Computed values

Calculations on Na2LiAl13Te20 [P1] with r2SCAN meta-GGA yield a computed least direct gap of 1.63 eV.